First-principles data

| Formula | Symmetry | Theory | Result |
|---|---|---|---|
| LiMgPt2Sb2 | R3m | r2SCAN | volume 20.1 Å³/atom |
| Sr3ClF5 | Amm2 | r2SCAN | formation energy -3.94 eV/atom |